Formula & Case & Functional & Remark & Result \\
\hline
rutile GeO$_2$ & silver on the germanium site (AgGe), charge -1, spin 1, about D2h symmetry, nucleus: O with 3 Ge at 1.87 to 1.90 Å, 4.46 Å from the atom with the most spin, mean of 8 alike & DD-PBE0 on HSE06 geometries & - & isotropic hyperfine interaction with the oxygen-17 nucleus -1.06 MHz; electron–nuclear dipolar coupling constant T for ¹⁷O (A∥ = A$_{iso}$ + 2T) -0.73 MHz; ¹⁷O quadrupole coupling constant 8.07 MHz; local spin population from Voronoi analysis 0.007 electrons \\
Ge-Si oxidation reaction of Ge(SiH$_3$)(OH)F-SiH$_3$ (a molecular model of SiGe) with aqueous peroxyacetic acid & multistep oxidation in 1 M etchant with 3 extra explicit solvent waters & ωB97M-V/C-PCM//B3LYP-D4 & this method missed its lab check; ωB97M-V's barriers for Ge and SiGe are far above those from measured etch rates & activation free energy at 25 °C (largest rise from the reactants or any earlier minimum) 78.7 kJ mol⁻¹; log10 of the reaction rate per bond in 1/s from the Eyring equation at 25 °C with 1 M etchant -1.0 \\